DFT results

At the revPBE level, IrCuAl (C2/m) shows a N(E) within ~0.2 eV of EF of 0.512 states/eV per atom. According to PBEsol, trigonal NiInSn (P3m1) has a N(E) within ~0.2 eV of EF of 0.437 states/eV per atom and a mean Fermi velocity ⟨vF⟩ of 7.067 10⁵ m/s. According to LAK, orthorhombic Ga₄O₄TeSe (Cmmm) (remark: doubtful) has a N(E) within ~0.2 eV of EF of 0.181 states/eV per atom. According to LDA, monoclinic Ta₃V (P2/m) (+1.6% biaxial strain in the (001) plane, other dimensions held) has a N(E) within ~0.2 eV of EF of 1.516 states/eV per atom. According to r2SCAN, CsCl-type LiAg (Pm-3m) has a N(E) within ~0.2 eV of EF of 0.277 states/eV per atom, an arithmetic mean of the Voigt and Reuss shear moduli of 12.18 GPa, a VRH-averaged elastic modulus E of 33.47 GPa, a C11 of 46.81 GPa, a C12 of 43.13 GPa and a C44 of 32.31 GPa. At the PBE level, hexagonal MgBi₂ (P6/mmm) (remark: doubtful) shows a N(E) within ~0.2 eV of EF of 0.621 states/eV per atom and a mean Fermi velocity ⟨vF⟩ of 8.493 10⁵ m/s. According to PBE, CsCl-type ScRu (+1.5% biaxial strain in the (001) plane) has a N(E) within ~0.2 eV of EF of 0.987 states/eV per atom, a mean Fermi velocity ⟨vF⟩ of 4.854 10⁵ m/s, an E_strain of 5.658 meV per atom and a ⟨σ∥⟩ (tension positive) of 3.827 GPa. According to PBE, cubic MnRh (Pm3̄m) (-1% biaxial strain in the (001) plane) has a N(E) within ~0.2 eV of EF of 0.758 states/eV per atom, a spin polarization around the Fermi energy of 76.51 %, a maximum atom-resolved spin moment of 3.385 μB, an E_strain of 2.373 meV per atom and a ⟨σ∥⟩ (tension positive) of -2.523 GPa. In the lab, unstrained MnRh (tetragonal CuAu (L1_0) type, P4/mmm) shows an ordered moment of 2.3 μB (for Mn, 77 K, neutron diffraction). At the r2SCAN level, hexagonal manganese monotelluride (MnTe) (P6₃/mmc) (-1% biaxial strain in the (0001) plane) (remark: doubtful) shows a N(E) within ~0.2 eV of EF of 0.038 states/eV per atom. According to r2SCAN, Li2BiVO6 (P4/m) (on the lattice of Li2BiNbO6) (remark: doubtful) has a N(E) within ~0.2 eV of EF of 0.133 states/eV per atom. According to PBEsol, monoclinic RuFe₆ (C2/m) (+3% uniaxial strain along [010], other dimensions held) has a N(E) within ~0.2 eV of EF of 0.965 states/eV per atom, a spin polarization around the Fermi energy of 28.71 %, a maximum atom-resolved spin moment of 2.373 μB, an E_strain of 10.09 meV per atom and a stress along the uniaxial loading direction (positive for tension) of 9.297 GPa. At the LDA level, tetragonal NaZn₂Ge₂ (I4/mmm) (+1% uniaxial strain along [001]) shows a N(E) within ~0.2 eV of EF of 0.182 states/eV per atom, an E_strain of 0.564 meV per atom and a stress along the uniaxial loading direction (positive for tension) of 1.297 GPa. At the r²SCAN+rVV10 level, hexagonal AlTaSe₄ (P6̄m2) shows a N(E) within ~0.2 eV of EF of 0.973 states/eV per atom. According to PBE, monoclinic ordered InAs₀.₅Sb₀.₅ (Cm) has a N(E) within ~0.2 eV of EF of 0.406 states/eV per atom. At the PBE level, tetragonal Hf₂Ag (I4/mmm) (at 1.5 GPa) shows a N(E) within ~0.2 eV of EF of 0.408 states/eV per atom and a mean Fermi velocity ⟨vF⟩ of 4.742 10⁵ m/s. According to revPBE, monoclinic PtPdNi₂Si₄ (Pm) has a N(E) within ~0.2 eV of EF of 0.334 states/eV per atom. According to revPBE, rhombohedral Ta₂Zr₂C₃Si (R3m) has a N(E) within ~0.2 eV of EF of 0.317 states/eV per atom. At the PBEsol level, orthorhombic CaAg (Cmcm) (remark: doubtful) shows a N(E) within ~0.2 eV of EF of 0.542 states/eV per atom. According to r²SCAN+D4, CuSe (P4/nmm) has a N(E) within ~0.2 eV of EF of 0.667 states/eV per atom and a mean Fermi velocity ⟨vF⟩ of 4.592 10⁵ m/s. At the RPBE level, hexagonal Cu₃Pb (P6̄m2) (on the lattice of Cu3Ge) shows a N(E) within ~0.2 eV of EF of 0.282 states/eV per atom and a mean Fermi velocity ⟨vF⟩ of 10.60 10⁵ m/s. According to SCAN, hexagonal TaMoS₂Te₂ (P6̄m2) (+0.8% uniaxial strain along [0001]) has a N(E) within ~0.2 eV of EF of 0.681 states/eV per atom. According to LDA, CrCo2Al (Fm-3m) (+1% biaxial strain in the (111) plane) has a N(E) within ~0.2 eV of EF of 1.070 states/eV per atom, a mean Fermi velocity ⟨vF⟩ of 1.201 10⁵ m/s, a spin polarization around the Fermi energy of 96.09 % and a maximum atom-resolved spin moment of 1.392 μB. At the r2SCAN level, orthorhombic Fe₂PtNi (Pmm2) (-1% biaxial strain in the (010) plane) shows a N(E) within ~0.2 eV of EF of 0.777 states/eV per atom, a mean Fermi velocity ⟨vF⟩ of 3.338 10⁵ m/s, a spin polarization around the Fermi energy of -64.68 % and a maximum atom-resolved spin moment of 3.013 μB. According to PBEsol, cubic titanium(III) nitride (TiN) (Fm3̄m) (on the lattice of ZrN) has a N(E) within ~0.2 eV of EF of 0.592 states/eV per atom and a mean Fermi velocity ⟨vF⟩ of 5.448 10⁵ m/s. At the PBE level, a two-dimensional (2D) nanosheet of MoReSe₄ shows a N(E) within ~0.2 eV of EF of 0.424 states/eV per atom. According to PBEsol, orthorhombic TiWSi₄ (F222) has a N(E) within ~0.2 eV of EF of 0.334 states/eV per atom. According to r2SCAN, trigonal MnNbP₂ (P3̄m1) has a N(E) within ~0.2 eV of EF of 0.560 states/eV per atom, a mean Fermi velocity ⟨vF⟩ of 3.633 10⁵ m/s, a spin polarization around the Fermi energy of -28.71 % and a maximum atom-resolved spin moment of 2.697 μB. According to SCAN, trigonal RuCoNiAl₆ (P3m1) has a N(E) within ~0.2 eV of EF of 0.486 states/eV per atom. At the rSCAN level, Sn4TaGe3 (P3m1) shows a N(E) within ~0.2 eV of EF of 0.562 states/eV per atom. At the GFN1-xTB (tight binding) level, trigonal TaSi₃C₄ (P3m1) (-1.6% uniaxial strain along [0001]) shows a N(E) within ~0.2 eV of EF of 0.443 states/eV per atom, an E_strain of 3.084 meV per atom and a stress along the uniaxial loading direction (positive for tension) of -5.346 GPa. At the PBEsol level, cubic LiRhPtBi (F4̄3m) shows a N(E) within ~0.2 eV of EF of 0.899 states/eV per atom and a mean Fermi velocity ⟨vF⟩ of 2.917 10⁵ m/s. At the PBEsol level, kotulskite (palladium monotelluride) shows a N(E) within ~0.2 eV of EF of 0.488 states/eV per atom, a mean Fermi velocity ⟨vF⟩ of 6.031 10⁵ m/s, a Drude plasma energy ħω_p averaged over directions of 5.932 eV, a ħω_p,ab of 5.440 eV, a Drude plasma frequency for light polarized along c of 6.811 eV and a (ρλ)_avg over directions of 9.425 10⁻¹⁶ Ω m².